First-principles data

ZrO2:Nd (Pca2₁, 6.25% cation-site substitution, 1.56% of O sites vacant for charge balance), stress-free, one quasi-random Zr30Nd2O63 cell, uniform polarization reversal through the tetragonal structure by r2SCAN+rVV10 (remark: 4f levels left out) -> volume per cation site (at the transition state) 34.50 Å³, calculated band gap (at the transition state) 3.9 eV
aqueous cleavage of the Ge-Ge bond of Ge(GeH3)(OH)2-GeH3 (a cluster model of germanium) by acid hydrolysis with H3O⁺, 3 further explicit waters, etchant at 1 mol/L, direct path with no adduct by ωB97M-V/SMD//B3LYP-D4 (remark: this method missed its lab check; probably too high, as the hydronium must stay beside the bond; ωB97M-V's barriers for Ge and SiGe are far above those from measured etch rates) -> gas-phase electronic part of the Gibbs energy barrier at 25 °C 125.0 kJ/mol, continuum solvation part of the Gibbs energy barrier at 25 °C -19.9 kJ/mol, zero-point part of the Gibbs energy barrier at 25 °C 8.7 kJ/mol, thermal enthalpy part of the Gibbs energy barrier at 25 °C -6.4 kJ/mol, entropic (-TΔS) part of the Gibbs energy barrier at 25 °C 67.5 kJ/mol
gas-phase ion-pair formation e⁻ + HfCl4(thf) → HfCl3(thf)⁺ + Cl⁻ + e⁻, thf: tetrahydrofuran by r2SCAN-D4//ωB97X-D3(BJ) (remark: not checked against measurements) -> thermochemical threshold energy at 0 K 6.91 eV
Mo(110) surface with a 1/2 ML (2×1) oxygen overlayer in threefold sites, C atom (in C2H5S; bonded to 2 H, C and S) of reacted EtSH (split into C2H5S (on Mo) and H (on Mo)), coverage 0.89 per nm² by RPBE ΔSCF on r2SCAN+rVV10 geometries (remark: not checked against measurements; other products may be lower) -> core-level C 1s binding-energy shift (relative to C bonded to 2 H, C and S in gaseous EtSH, after adding the adsorbate-free surface's work function) -1.93 eV
diamond cubic Si (Fd-3m), Mn on Si's site, net spin 3 μB at charge 0 and 4 μB at charge -1 by HISS (remark: may be a broken-symmetry spin state) -> mass-weighted displacement ΔQ between the charge states (0/-1) 2.26 amu^½ Å, largest displacement of an atom between the charge states (0/-1) 0.15 Å
4H-SiC (P63mc), vacancy of Si next to a vacancy of Si, on the hexagonal site of Si and the hexagonal site of Si, net spin 6 μB at charge -2 and 5 μB at charge -3, in a metastable form at charge -2 by DD-r2SCAN (remark: the same atoms are lower as another defect; the spin is unsure; the pair isn't bound at some charges) -> transition level above valence band (-2/-3) 2.22 eV, transition level below conduction band (-2/-3) 1.28 eV
InGaZnO4 in a low-density amorphous state at 5.24 g/cm³, In atom (neighbours O at 2.00, 2.18, 2.21 and 2.22 Å; nearest metal In at 3.03 Å; 2.19 Å from the defect) with the most spin in its sphere at an O vacancy (charge +1; the missing O was bonded to 2 In and 2 Zn; nearest metals In at 2.2 Å, Zn at 2.4 Å, In at 2.5 Å, Zn at 2.6 Å and Ga at 3.7 Å) by HSE06 on r2SCAN geometries (remark: a learned potential made the glass; this form is never the stable one in HSE06) -> net s spin on the atom (in its PAW sphere) 0.090 electrons, net p spin on the atom (in its PAW sphere) 0.052 electrons, net d spin on the atom (in its PAW sphere) 0.006 electrons
carbon (C) (No. 227), N at a substitutional site, neutral, 1 unpaired electron, 1e20 defects/cm³ by PBEsol (partly with r2SCAN force constants) + T-matrix and Boltzmann transport (remark: the same calculation in r2SCAN missed its lab check; leaves out scattering by the defect's spin or reorientation; from a small supercell, whose images affect the defect strongly) -> lattice thermal conductivity at 300 K (free paths limited by boundaries to 20 nm) 70.9 W/(m K), lattice thermal conductivity at 300 K (free paths limited by boundaries to 100 nm) 223 W/(m K), lattice thermal conductivity at 300 K (free paths limited by boundaries to 1000 nm) 569 W/(m K)
bare Si0.5Ge0.5(100), with buckled dimers (p(2×2)), one impact of a neutral 25 eV Ar atom, incident along the normal, on a line that passes 0.80 Å from Ge at the top and 1.81 Å from Ge 1.5 Å below the top, slab at 0 K, depths below the host's highest atom, negative above it by r2SCAN molecular dynamics (remark: one trajectory, not a mean) -> gain in potential energy (at 35.9 fs) 4.11 eV, gain in potential energy (at 45.7 fs) 2.54 eV, gain in potential energy (at 74.6 fs) 6.85 eV, gain in potential energy (at 116 fs) 11.93 eV, gain in potential energy (at 143.8 fs) 14.60 eV, gain in potential energy (at 184.7 fs) 14.75 eV
Hf0.5Zr0.5O2:La (Pca2₁, 6.25% cation-site substitution, 1.56% of O sites vacant for charge balance), (111) film at 0% biaxial strain, one quasi-random Hf15Zr15La2O63 cell, lowest unconstrained path found for polarization reversal in 32 formula units by PBEsol (remark: not checked against measurements) -> switching barrier 42.3 meV per formula unit
gas-phase reaction Cu(dmap)2 → Cu(CH3N(CH2)CH2CH(CH3)O) + Hdmap, Hdmap: 1-dimethylamino-2-propanol, dmap: 1-dimethylamino-2-propoxide by ωB97M(2)//PBE0-D3(BJ) (remark: not checked against measurements) -> reaction enthalpy at 298 K 225.8 kJ/mol
ZnEt2 adsorbed on amorphous HfO2 with 6.7 F per nm², coverage 0.84 per nm², intact by r2SCAN+rVV10 (remark: one small patch, and a learned potential made the glass; the surface is metastable, as it has a lower form; a bond of the surface opens) -> deformation energy of the surface 0.39 eV, deformation energy of the adsorbate 0.47 eV, interaction energy of the deformed adsorbate and surface -2.08 eV, nonlocal dispersion term of the adsorption energy -0.55 eV